Simulation summary

When LaBr3 (space group P63/mmc) is calculated with SevenNet-0 (machine-learned potential), the formation energy is -2.0 eV per atom. In experiments on LaBr3 (P63/m), the formation enthalpy is -907.09 kJ/mol (298 K).
When InGaZnO₄ (space group R3m, no. 160) is calculated with SevenNet-0 (machine-learned potential), the cell volume per atom is 12 Å3/atom.